First-principles data

Calculations on Cu substituting for Ru in VRuCoSi3 (R3m) (1 in 4) with DFT-r2SCAN yield an a-axis lattice constant of 3.844 angstrom, a cell length c of 19.46 angstrom, an average bond length at the dopant site (8 nearest neighbors) of 2.405 angstrom and a relative variation of the volume per atom of -0.899 %.
With HSEsol, we obtain for Na2AuCoO4 (Amm2, #38) (remark: not the ground state) a computed largest E_g near the Fermi energy of 3.062 eV, a computed HOMO-LUMO energy gap ΔE_HL of 3.062 eV and a maximum atom-resolved spin moment of 1.732 μB.
Calculations on Pt substituting for Co (Pt_{Co}) in VIrCo (P63/mmc, #194) (substitution level 1/12) with DFT-PBEsol yield an electronic DOS in a window of about ±0.4 eV centered on the Fermi energy of 0.766 states/eV per atom.
With MS-PBEl, we obtain for Bi substituting for Mg (site 1 of 3) in wadsleyite (Mg2SiO4) (Imma) (1 in 8) (remark: doubtful: it includes the strain energy of another functional's geometry) an energy of substitution of 7.91 eV.